Computed values

With WC, we obtain for LaCo2NiCu2 (#66) (remark: doubtful: it includes the strain energy of another functional's geometry) a mixing enthalpy with respect to P6/mmm LaNi3Cu2 and P6/mmm LaCo3Cu2 of 36.39 meV per atom.